Simulation summary

According to N12, Au3RbSi (R3m) (+0.5% biaxial strain in the (11-20) plane) has a cell volume per atom of 23.1 Å³/atom.
At the DFT-r2SCAN level, PdTi4 (I4/mmm) shows a cell volume per atom of 16.5 Å³/atom.